Calculated properties

Q: What does GGA-PBE give for HfTi2Fe in P4/mmm, #123 (remark: doubtful: it includes the strain energy of another functional's geometry)?
A: The heat of formation is -0.05 eV atom⁻¹.

Q: What does r²SCAN give for a neutral nitrogen vacancy in Al3NPAs in Imm2, #44 (30-atom cell)?
A: The total spin magnetic moment of the cell is 0.996 μB and the largest on-site spin moment is 0.039 μB.

Task: estimate the GGA-PBEsol result for a neutral Si vacancy (next to 2 C) in Si3CGe2 in Cm (30-atom cell) (remark: doubtful: the result may have an error that comes from the set-up or the analysis).
Answer: avg. 1NN radial relaxation around the defect (+ outward, − inward) 0.551 Å

Task: estimate the GGA-PBE result for bismuth at the arsenic position in SrCuNiAs2 in I-4m2, #119 (1 in 10).
Answer: near-Fermi-level density of states (DOS, window half-width ≈ 0.4 eV) 0.498 states/eV per atom

Q: What does GGA-PBEsol give for an ordered Cd0.5Hg0.5S(11-20) slab in P3m1, #156 (4.2 Å film)?
A: The average nearest-neighbor distance is 2.438 Å, the extent of the slab's atomic coordinates along the surface normal is 2.456 Å and the shortest interatomic distance is 2.434 Å.

Q: What does GGA-PBE give for a neutral rhenium vacancy in WReO6 in P4/mmm, #123 (32-atom cell)?
A: The avg. 1NN radial relaxation around the defect (+ outward, − inward) is 0.061 Å and the displacement d_max of the most displaced host atom is 0.224 Å.

Q: What does GGA-PBEsol give for Si3C in Imm2, #44?
A: The average volume per atom is 14.7 Å^3/atom.

Q: What does GGA-PBEsol give for a TaW(110) slab in Cmme, #67 (5.2 Å film)?
A: The WF is 4.18 eV.

Q: What does GGA-PBEsol give for a (001) surface slab of TiSi2 (about 7 Å thick, with W for the outermost Si)?
A: The near-Fermi-level density of states (DOS, window half-width ≈ 0.2 eV) is 0.710 states/eV per atom.

Task: estimate the RPBE+D3 result for the (11-20) surface of CdSiCS in P3m1 (10.0 Å film).
Answer: calculated Eg (direct) 1.163 eV

Task: estimate the PBEsol+D3(BJ) result for SrAlGa3 in I-4m2, #119 (remark: doubtful: it includes the strain energy of another functional's geometry).
Answer: mixing enthalpy with respect to I4/mmm SrAl4 and I4/mmm SrGa4 -25.70 meV per atom

Task: estimate the r²SCAN result for a ferroelectric orthorhombic HfO2(100) slab (5.2 Å film) (remark: doubtful: it includes the strain energy of another functional's geometry).
Answer: surface energy per unit area 1.47 J m⁻²

Q: What does GGA-PBE give for a (001) surface slab of PdGe (about 10 Å thick, with Si for the outermost Ge)?
A: The WF is 4.57 eV.

Q: What does GGA-PBEsol give for a neutral H interstitial in IrCo2 in P-3m1 (27-atom cell, Ir-rich) (remark: not the ground state)?
A: The formation energy is -0.29 eV.

Q: What does GGA-PBEsol give for manganese at the lithium position in beta-LiGaO2 (1 in 8) (remark: doubtful: the moment doesn't fit the electron count, so bands are partly filled on this k-mesh)?
A: The total spin magnetic moment of the cell is 5.038 μB and the largest on-site spin moment is 4.352 μB.

Task: estimate the PW91 result for a KAgBr2(10-10) slab in P-3m1, #164 (11.0 Å film).
Answer: calculated energy gap 2.34 eV

Q: What does r²SCAN give for a (0001) film of CaMg2Sb2 (about 8 Å thick, with Pb for the outermost Mg)?
A: The ionization potential is 3.22 eV.

Q: What does GGA-PBEsol give for the (100) surface of GaAlN2 in Pmn21 (6.3 Å film)?
A: The conduction band minimum below the vacuum level is 3.61 eV.

Q: What does PET-OMat-S (machine-learned potential) give for LaAc3 in Pm-3m, #221?
A: The arithmetic mean of the Voigt and Reuss shear moduli is 8.32 GPa, the polycrystalline Young's modulus (Hill) is 22.30 GPa, the maximum zone-centre phonon frequency ω_max of the modelled cell is 73.35 cm^-1, the mixing energy relative to Ac and La in the Fm-3m structure is 9.149 meV per atom, the Poisson's ratio from the Hill-averaged bulk and shear moduli is 0.340 and the aggregate compressional wave velocity VP is 2.080 km s⁻¹.

Q: What does r²SCAN give for a neutral indium vacancy in InN in F-43m, #216 (32-atom cell)?
A: The total spin magnetic moment of the cell is 3.074 μB.

Task: estimate the LDA result for MoSn2S6 in R-3, #148.
Answer: heat of formation -0.56 eV atom⁻¹

Task: estimate the GGA-PBEsol result for an ordered AlAs0.5Sb0.5(11-20) slab in P3m1, #156 (6.3 Å film).
Answer: ionization potential 5.11 eV

Q: What does PET-OMat-S (machine-learned potential) give for lead at the aluminum position in zinc-blende AlP (1 in 16)?
A: The energy of substitution is 2.22 eV.

Task: estimate the HSE06@PBE result for an InGa2As3(010) slab in Cmc21, #36 (3.5 Å film).
Answer: calculated Eg (direct) 2.420 eV

Task: estimate the r²SCAN result for a SiCO4(110) slab in C2221, #20 (9.0 Å film).
Answer: calculated Eg (direct) 5.362 eV

Q: What does GGA-PBEsol give for a (0001) slab of low quartz (SiO2) (9.1 Å film)?
A: The conduction band minimum below the vacuum level is 4.69 eV.
In the lab, SiO2 (phase not stated) shows an electron affinity of 0.9 eV.

Q: What does GGA-PBEsol give for the (010) surface of HfIn in Pnma (4.1 Å film)?
A: The near-Fermi-level density of states (DOS, window half-width ≈ 0.2 eV) is 0.895 states/eV per atom.

Q: What does PET-OMat-S (machine-learned potential) give for Ta2NbCr3N6 in P31m, #157?
A: The heat of formation is -0.65 eV atom⁻¹.

Task: estimate the GGA-PBEsol result for CsCl-type CsBr in Pm-3m.
Answer: average volume per atom 38.2 Å^3/atom

Task: estimate the HSE06@PBE result for a two-dimensional structure of ZrMoTeO8 in P3m1, #156 (2 layers) (remark: doubtful).
Answer: conduction band minimum below the vacuum level 5.27 eV

Q: What does rev-vdW-DF2 give for a two-dimensional structure of Zn2PI in R3m, #160 (4 layers)?
A: The electron effective mass m* is 0.16 m0.

Q: What does GGA-PBEsol give for Ga2Al4P3Sb3 in Pm?
A: The bulk modulus B0 is 66 GPa.